hybrid DFT (HSE06) predicts that cubic Laves phase Al2Lu [Fd-3m] (r2SCAN structure) has a ballistic conductance per area (across the (001) plane) of 0.506 ×10¹⁵ S/m², a ballistic conductance per area (across the (110) plane) of 0.521 ×10¹⁵ S/m² and a ballistic conductance per area (across the (111) plane) of 0.525 ×10¹⁵ S/m².
hybrid DFT (HSE06) predicts that L12 Ni₃Sn [Pm3̄m] (DFT-r2SCAN optimised crystal structure) has a ballistic conductance per area (across the (001) plane) of 0.267 ×10¹⁵ S/m², a ballistic conductance per area (across the (110) plane) of 0.265 ×10¹⁵ S/m² and a ballistic conductance per area (across the (111) plane) of 0.256 ×10¹⁵ S/m².
r2SCAN with spin–orbit coupling gives CrB-type NbB [Cmcm] (relaxed using the r2SCAN functional, c the shortest axis and b the longest) a ballistic conductance per area (across the (111) plane) of 0.497 ×10¹⁵ S/m².
DFT (r2SCAN) gives Pd₂Sb [Cmc2₁] (geometry optimized at the r²SCAN level, axis convention a < c < b) a ballistic conductance per area (across the (001) plane) of 0.257 ×10¹⁵ S/m², a ballistic conductance per area (across the (100) plane) of 0.284 ×10¹⁵ S/m², a ballistic conductance per area (across the (010) plane) of 0.260 ×10¹⁵ S/m², a ballistic conductance per area (across the (110) plane) of 0.284 ×10¹⁵ S/m², a ballistic conductance per area (across the (101) plane) of 0.279 ×10¹⁵ S/m² and a ballistic conductance per area (across the (011) plane) of 0.261 ×10¹⁵ S/m².
DFT-PBEsol predicts that Pd₁₅P₂ [R3̄] (DFT-r2SCAN optimised crystal structure) has a ballistic conductance per area (across the (0001) plane) of 0.349 ×10¹⁵ S/m², a ballistic conductance per area (across the (10-10) plane) of 0.353 ×10¹⁵ S/m², a ballistic conductance per area (across the (11-20) plane) of 0.352 ×10¹⁵ S/m² and a ballistic conductance per area (across the (10-11) plane) of 0.351 ×10¹⁵ S/m².
DFT (r2SCAN) predicts that Cu₂SnTe₃ [Imm2] (geometry optimized at the r²SCAN level, axis convention a < c < b) (remark: without dispersion, so weakly bound layers or chains may lie too far apart; its Fermi surface is small, so slight doping could change this greatly; it has a gap, or nearly one, in some functional, so may be no metal) has a ballistic conductance per area (across the (111) plane) of 0.0354 ×10¹⁵ S/m².
LAK predicts that Pt₅ZnAs [P4/mmm] (DFT-r2SCAN optimised crystal structure) has a ballistic conductance per area (across the (001) plane) of 0.476 ×10¹⁵ S/m², a ballistic conductance per area (across the (100) plane) of 0.498 ×10¹⁵ S/m², a ballistic conductance per area (across the (110) plane) of 0.508 ×10¹⁵ S/m², a ballistic conductance per area (across the (101) plane) of 0.505 ×10¹⁵ S/m² and a ballistic conductance per area (across the (111) plane) of 0.510 ×10¹⁵ S/m².
DFT (r2SCAN) predicts that CaNiIn₂ [Cmcm] (geometry optimized at the r²SCAN level, axis convention a < c < b) has a ballistic conductance per area (across the (001) plane) of 0.600 ×10¹⁵ S/m², a ballistic conductance per area (across the (100) plane) of 0.519 ×10¹⁵ S/m², a ballistic conductance per area (across the (010) plane) of 0.370 ×10¹⁵ S/m², a ballistic conductance per area (across the (110) plane) of 0.507 ×10¹⁵ S/m², a ballistic conductance per area (across the (101) plane) of 0.538 ×10¹⁵ S/m² and a ballistic conductance per area (across the (011) plane) of 0.556 ×10¹⁵ S/m².
r2SCAN with spin–orbit coupling gives ScOs3B4 [Cmcm] (r2SCAN structure, axes a < c < b) a ballistic conductance per area (across the (111) plane) of 0.318 ×10¹⁵ S/m².
DFT (r2SCAN) predicts that Mg₂Ir₅GaB₂ [P4/mbm] (DFT-r2SCAN optimised crystal structure) has a ballistic conductance per area (across the (001) plane) of 0.562 ×10¹⁵ S/m², a ballistic conductance per area (across the (100) plane) of 0.379 ×10¹⁵ S/m², a ballistic conductance per area (across the (110) plane) of 0.350 ×10¹⁵ S/m², a ballistic conductance per area (across the (101) plane) of 0.553 ×10¹⁵ S/m² and a ballistic conductance per area (across the (111) plane) of 0.545 ×10¹⁵ S/m².
DFT-PBEsol predicts that BaCu2Ga [R-3m] (r2SCAN structure) has a ballistic conductance per area (across the (0001) plane) of 0.229 ×10¹⁵ S/m², a ballistic conductance per area (across the (10-10) plane) of 0.627 ×10¹⁵ S/m², a ballistic conductance per area (across the (11-20) plane) of 0.605 ×10¹⁵ S/m² and a ballistic conductance per area (across the (10-11) plane) of 0.618 ×10¹⁵ S/m².
LAK predicts that Ta3AlC2 [P63/mmc] (r2SCAN structure) has a ballistic conductance per area (across the (0001) plane) of 0.0720 ×10¹⁵ S/m², a ballistic conductance per area (across the (10-10) plane) of 0.0892 ×10¹⁵ S/m², a ballistic conductance per area (across the (11-20) plane) of 0.0903 ×10¹⁵ S/m² and a ballistic conductance per area (across the (10-11) plane) of 0.0890 ×10¹⁵ S/m².
r2SCAN with spin–orbit coupling gives YIrGe [Pnma] (r2SCAN structure, axes b < a < c) a ballistic conductance per area (across the (111) plane) of 0.255 ×10¹⁵ S/m².
LAK gives L12 YPt3 [Pm-3m] (r2SCAN structure) a ballistic conductance per area (across the (001) plane) of 0.658 ×10¹⁵ S/m², a ballistic conductance per area (across the (110) plane) of 0.681 ×10¹⁵ S/m² and a ballistic conductance per area (across the (111) plane) of 0.711 ×10¹⁵ S/m².
LAK gives C15 NaAu₂ (DFT-r2SCAN optimised crystal structure) a ballistic conductance per area (across the (001) plane) of 0.505 ×10¹⁵ S/m², a ballistic conductance per area (across the (110) plane) of 0.502 ×10¹⁵ S/m² and a ballistic conductance per area (across the (111) plane) of 0.478 ×10¹⁵ S/m².
DFT (r2SCAN) predicts that Sr₃Al₂Sn₂ [Immm] (r2SCAN-relaxed structure, a < b < c) has a ballistic conductance per area (across the (001) plane) of 0.0542 ×10¹⁵ S/m², a ballistic conductance per area (across the (100) plane) of 0.213 ×10¹⁵ S/m², a ballistic conductance per area (across the (010) plane) of 0.178 ×10¹⁵ S/m², a ballistic conductance per area (across the (110) plane) of 0.205 ×10¹⁵ S/m², a ballistic conductance per area (across the (101) plane) of 0.208 ×10¹⁵ S/m² and a ballistic conductance per area (across the (011) plane) of 0.174 ×10¹⁵ S/m².